First-principles data

a single As-for-Co substitution 3.0 Å under the mixed Co–Si termination of CoSi(100) was studied in r²SCAN+rVV10 on rescaled rev-vdW-DF2 geometries (remark: the same calculation in rev-vdW-DF2 missed its lab check on pure metals; the slab may have a lower magnetic state; metastable, as a structure with a displaced host atom lies over 1 eV lower), where its energy change on moving the impurity to this site from an equivalent site 4.3 Å below the surface equals -0.97 eV.
Within transition-state theory on HSE06-D3(BJ)//r²SCAN+rVV10, tricarbonyl(2,3-dimethylbutadiene)ruthenium adsorbed on a full inhibitor layer of acetic acid (bound by AcOH + NH2* → C2H3O2* + NH3; 4.3 per nm²) on amorphous Si3N4 film surface with NH2 and NH site densities of 4.3 and 4.3 nm⁻², respectively (1.16 nm² periodic slab model) (remark: not checked against measurements; one patch of a glass that a learned potential made; the slab has a lower form; with estimated vibrations) is found to have an activation energy for molecular desorption from the Arrhenius equation at 250 °C of 0.59 eV, a log10 of the molecular desorption rate constant in s⁻¹ at 150 °C of 11.4 and a log10 of the molecular desorption rate constant in s⁻¹ at 250 °C of 12.7.
A Zn atom (bonded to 4 O; 4.00 Å from the defect) at an O vacancy (charge 0; the missing O was bonded to 1 In, 1 Ga and 1 Zn; nearest metals Zn at 1.4 Å, Ga at 1.7 Å, In at 1.9 Å, Zn at 2.8 Å and Zn at 3.4 Å) in amorphous InGaZnO4 of low density (5.53 g/cm³) was studied in r2SCAN (remark: such values missed their lab check; a learned potential made the glass), where its nuclear quadrupole coupling constant C_Q of ⁶⁷Zn equals 23.3 MHz and its quadrupole asymmetry parameter η equals 0.46.
Within r2SCAN, an O atom (bonded to 3 In; 3.83 Å from the defect) at interstitial H (charge -1; as H on metal; nearest metals In at 1.9 Å, In at 2.0 Å, Ga at 3.2 Å, Ga at 3.3 Å and In at 3.3 Å) in amorphous In-Ga-Zn oxide (In:Ga:Zn = 2:1:1) (remark: not checked against measurements; a learned potential made the glass; usually not the lowest form at this charge; without the cell's charged background, about 0.2 eV higher per unit of positive charge; with the core hole its sign may differ) is found to have an O 1s XPS binding energy shift (initial-state approximation) referenced to the mean of all O sites in the defect-free film of -0.14 eV and a ΔEB(O 1s, initial state) with respect to the same site in the defect-free cell of -0.04 eV.